According to MACE-MPA-0 (machine-learned potential), YLuSi2O7 (C2) has a volume of 13.1 Å3/atom.
At the PET-OMAD-S (machine-learned potential) level, ordered Cd0.5Mg0.5Te (P3m1) shows a volume of 33.8 Å3/atom.